Within DFT (r2SCAN), N-for-O substitution with extra H near the interface of a-SiO2 capping a-InGaZnO4 (model 2) (3.5 Å into the amorphous InGaZnO4 from interface 2) (remark: one site in one model; the passivant doesn't stay bonded at the defect; not checked against measurements) is found to have an Eb(H) referenced to H interstitial 5.0 Å inside a-InGaZnO4, bound > 0, EF = EV of a-InGaZnO4 of 0.28 eV.